Calculated properties

rock salt MgO, pair made of a fluorine-for-oxygen substitution and a gallium-for-magnesium substitution (FO–GaMg), charge +1, spin 1/2, about C4v symmetry, nucleus: Ga with 5 O at 1.94 to 2.15 Å, part of the defect and with the most spin by DD-PBE0 on HSE06 geometries (remark: this charge is never the stable one) → ⁶⁹Ga quadrupolar coupling constant C$_Q$ -25.2 MHz, spin-up minus spin-down electron count in the atom's Voronoi cell 0.421 electrons
monoclinic HfO$_2$ (P2$_1$/c), pair made of an indium-for-hafnium substitution and a tantalum-for-hafnium substitution (InHf–TaHf), charge-state-specific ground-state geometry by HSE06 hybrid DFT (remark: not checked against measurements) → algebraically smallest eigenvalue of P$_{ij}$, the elastic dipole tensor, in the 0 charge state (positive if the crystal expands) -2.4 eV, middle principal value of the elastic dipole tensor P$_{ij}$ at q = 0 (positive = expands the crystal) -1.9 eV, elastic dipole tensor, max. principal value (q = 0, > 0 for expansion) 0.7 eV
gaseous InC6H16NO in the saturated vapor over solid In2(dmae)2(Me)4, molecular crystal, space group Pna21 by r2SCAN+rVV10//rev-vdW-DF2 (remark: the same calculation in rev-vdW-DF2 missed its lab check on differences between like compounds; melting and decomposition are ignored) → mole fraction at T(P$_{vap}$ = 1 Torr) 0.00021
diamond(111), with one H on each top C atom, after adsorbing 18.3 O per nm², reaction 1/2 O2(g) → O(surface), cell area 0.88 nm² by HSE06//r2SCAN+rVV10 (remark: r2SCAN+rVV10 missed its lab check on metals) → mean reaction energy between zero coverage and this coverage -1.36 eV, interval-averaged reaction energy (coverage from 9.1/nm² to the current coverage) -1.01 eV
4H-SiC (P6$_3$mc), pair made of a fluorine-for-carbon substitution and a carbon vacancy (FC–VC), h and k C sites, moment 1 μB for q = +2 and 0 μB for q = +1, metastable structure for q = +2 by r2SCAN meta-GGA (remark: it has rearranged away from the named sites; this method missed its lab check) → (2+/+) double donor level above the valence band 0.40 eV, (2+/+) double donor level below the conduction band 2.20 eV
MoO$_2$Br$_2$* dissociation to MoO$_2$Br* + Br* over Si-precovered, Si-terminated Mo$_3$Si(110) (8.9 adatoms/nm²), A = 1.35 nm² by RPBE//rev-vdW-DF2 → forward activation barrier from the adsorbed reactant 0.09 eV, E$_{TS}$ − E(gas-phase reactant) -0.83 eV, ΔE$_{TS}$ relative to the clean surface (gas-phase reference for both) 0.24 eV
otherwise adsorbate-free Si(001) 2×1 surface with one Ge atom in the subsurface directly under the adsorption site, reaction SiH2Cl* → SiH2* + Cl* (decomposition of an adsorbed fragment; the group's Cl moves to a surface Si atom that is three or more bonds from its site, and its Si atom bonds to a surface Si atom that is two bonds from its site) at the two atoms of one dimer (Si-SiH2Cl and Si-Cl), surface supercell of 2.36 nm² by transition-state theory on HSE06-D3(BJ)//r2SCAN+rVV10 (remark: r2SCAN+rVV10 missed its lab check on barriers; a state with two lone dangling bonds may have a lower, spin-polarized form; the reference surface relaxed to a lower form) → log k (base 10, s⁻¹), 400 °C 7.6
the aqueous conversion of [LaF4(OH)(H2O)2]²⁻ (capped trigonal prismatic, singlet) to [LaF4(OH)(H2O)]²⁻ (octahedral, singlet), balanced by liquid water by ωB97M-V/SMD//B3LYP-D4 with 12 explicit outer waters and a learned potential's vibrations (remark: not checked against measurements; unsure by about 10 kJ/mol) → ΔG⦵ at 25 °C 12.0 kJ/mol
Si(SiH$_3$)(OH)$_2$-SiH$_3$ + HO$_2$⁻ reaction in water (Si–Si bond oxidation, silicon cluster model), 1 extra explicit H2O, 1 M etchant, multistep oxidation by r2SCAN-D4/SMD//B3LYP-D4 (remark: this method missed its lab check; the change with temperature is unreliable; rough, as its top isn't a saddle; with so few waters the barrier may be far off) → log10 of the reaction rate per bond in 1/s from the Eyring equation at 80 °C with 1 M etchant 8.7
gaseous SeBr2, name: selenium dibromide by G0W0@ωB97X-D3(BJ)//ωB97X-D3(BJ) → binding energy of occupied level 1, counted from the highest, with levels of like energy grouped 9.0 eV, binding energy of occupied level 2, counted from the highest, with levels of like energy grouped 10.9 eV, binding energy of occupied level 3, counted from the highest, with levels of like energy grouped 11.3 eV, binding energy of occupied level 4, counted from the highest, with levels of like energy grouped 12.6 eV, binding energy of occupied level 5, counted from the highest, with levels of like energy grouped 13.3 eV, binding energy of occupied level 6, counted from the highest, with levels of like energy grouped 14.1 eV
gas-phase protolysis Mo(N(CH3)2)4 + (CH3)3CNH2 → Mo((CH3)3CNH)(N(CH3)2)3 + HN(CH3)2 by PBE0-D3(BJ)//ωB97X-D3(BJ) (remark: the same calculation in ωB97M-V missed its lab check on activation energies; part of the path wasn't followed, so the barrier may be higher) → enthalpy of the singlet transition state relative to the separated reactants at 298 K 73.8 kJ/mol
GaF3(01-12) at its fivefold site, reaction Ga(acnac)2* + F* + Hacnac(g) → Ga(acnac)3* + HF(g) (acnac = 4-iminopent-2-en-2-olate) at a top Ga atom (originally bonded to 5 F), 2.01 nm² cell by r2SCAN+rVV10 (remark: not checked against measurements; a state may be metastable) → energy change on ligand uptake 0.48 eV
TiC (Fm-3m), iodine interstitial (I$_{i}$), most stable configuration, I on the site of a displaced C atom, 6 Ti and 13 C neighboring I, host C left off lattice positions, I from HI with H$_2$ evolution by r2SCAN+rVV10 on rescaled r2SCAN geometries (remark: not checked against measurements; the small cell strains the interstitial, raising its energy) → E$_{sol}$ (no ZPE) 9.70 eV, heat of solution with the ZPE correction calculated in r2SCAN 9.74 eV
α-cristobalite SiO$_2$ (101) with silanol number α$_{OH}$ = 4.9 nm⁻² (single silanols), surface O atom (bonded to H and Si, and to Sc of the adsorbate; 0.2 Å above the adsorbate-free surface's top heavy atom) beside intact adsorbed Sc(MeCp)3, θ = 0.61 nm⁻² by r2SCAN on r2SCAN+rVV10 geometries (remark: partly dissociated, with a bond stretched by over 18%) → Q$_{Bader}$ of O (ground state) -1.52 e, O Bader charge (core-hole state, incl. hole charge) -1.06 e
a single Mn adatom on Ir(111) under 1.5% of biaxial compression by r2SCAN+rVV10 → nearest Ir neighbor distance at the minimum-energy binding site 2.53 Å, vertical distance above the outermost atom of the clean surface, at the minimum-energy site 2.01 Å, net Bader charge at the lowest-energy adsorption site 0.83 e, size of the adatom's Hirshfeld spin moment at its lowest-energy binding site 4.43 Bohr magnetons, relative energy of the hcp site with respect to the fcc site -0.031 eV
CH$_3$O on the (0001) surface of ruthenium precovered with 5.9 C$_2$H$_5$ species per nm², A = 1.02 nm² by RPBE//rev-vdW-DF2 (remark: the same calculation in rev-vdW-DF2 missed its lab check on clean surfaces) → formation energy referenced to gas-phase CH$_4$, H$_2$O and H$_2$ 2.33 eV, ΔE$_{ads}$ relative to the clean surface (positive = weaker adsorption) 1.15 eV